We ran a learned potential, on a structure that the potential relaxed and DFT didn't on OsTa<sub>3</sub>S<sub>6</sub> [P6<sub>3</sub>22] and found that its volume by a learned potential, on a structure that it relaxed and DFT didn't is 16.73 Å³ per atom, its formation energy by a learned potential, on a structure that it relaxed and DFT didn't is -1.053 eV per atom and its energy above rivals by a learned potential, on a structure that it relaxed and DFT didn't is 35 meV per atom.